First-principles data

Within MACE-MPA-0 (machine-learned potential), the (11-20) surface of In2Al3Sb5 (R3m) (9.0 Å film) is found to have a surface energy of 0.44 J/m2. Within Stillinger-Weber (force field), the (11-20) surface of Cd3SSeTe (P3m1) (8.8 Å film) is found to have a surface energy of 0.70 J/m2. Within DFT-LDA, a (110)-oriented surface of CoFe2Pd (P4/mmm, No. 123) (thickness t = 5.8 Å) (remark: doubtful: it includes the strain energy of another functional's geometry) is found to have a surface energy of 2.69 J/m2. Within rSCAN, the (110) surface of CuAl4 (Immm) (9.0 Å film) (remark: doubtful: it includes the strain energy of another functional's geometry) is found to have a surface energy of 0.82 J/m2. A (001)-oriented surface of AlCrMnSb (P2_1, No. 4) (thickness t = 5.0 Å) was studied in optB88-vdW (remark: doubtful: it includes the strain energy of another functional's geometry), where its surface energy equals 0.95 J/m2. Within DFT (PBE), the (11-20) surface of GaAlBAs3 (P3m1) (7.7 Å film) is found to have a surface energy of 0.46 J/m2. A (100)-oriented surface of NbO4Ti (I-4m2, No. 119) (thickness t = 3.9 Å) was studied in r²SCAN+rVV10 (remark: doubtful: it includes the strain energy of another functional's geometry), where its surface energy equals 0.85 J/m2. A (11-20)-oriented surface of rhombohedral bismuth (R-3m, No. 166) (thickness t = 11.5 Å) was studied in DFT (PBE), where its surface energy equals 0.35 J/m2. In the lab, Bi (phase not stated) shows a mean surface energy of 0.55 J/m² (523 K, approximate value). A (111)-oriented surface of vacancy-ordered double perovskite cesium hexachloroplumbate(IV) (Fm-3m, No. 225) (thickness t = 12.5 Å) was studied in r²SCAN+D3(BJ) (remark: doubtful: it includes the strain energy of another functional's geometry), where its surface energy equals 0.13 J/m2. Within PET-OMat-S (machine-learned potential), a (10-10)-oriented surface of SiC (silicon carbide) (P6_3/mmc, No. 194) (thickness t = 12.4 Å) is found to have a surface energy of 2.62 J/m2. Experiment gives SiC (hexagonal, P63mc) a mean surface energy of 3 J/m². The (100) surface of GaAl4As5 (Imm2) (6.1 Å film) was studied in DFT (PBEsol) (remark: doubtful: it includes the strain energy of another functional's geometry), where its surface energy equals 0.84 J/m2. Within optB88-vdW, a (100)-oriented surface of As2Ga3Sb (Imm2, No. 44) (thickness t = 4.1 Å) (remark: doubtful: it includes the strain energy of another functional's geometry) is found to have a surface energy of 0.53 J/m2. Within PET-OMat-S (machine-learned potential), a (110)-oriented surface of CoGe (Pm-3m, No. 221) (thickness t = 8.3 Å) is found to have a surface energy of 0.54 J/m2. A (11-20)-oriented surface of CoCu (R-3m, No. 166) (thickness t = 7.5 Å) was studied in DFT (PBEsol) (remark: doubtful: it includes the strain energy of another functional's geometry), where its surface energy equals 2.34 J/m2. A (11-20)-oriented surface of AlGaInN3 (P3m1, No. 156) (thickness t = 9.9 Å) was studied in PET-OMAD-S (machine-learned potential), where its surface energy equals 1.56 J/m2. A (11-20)-oriented surface of MnO2Zn (P-6m2, No. 187) (thickness t = 5.3 Å) was studied in DFT (PBEsol) (remark: not the ground state), where its surface energy equals 0.89 J/m2.